Simulation summary

compound	functional	shortest distance across [Å]	interface dipole [eV]
indium bismuthide (102) on a 4H silicon carbide (11$\bar{2}$0) substrate	r2SCAN+rVV10	2.22	-0.821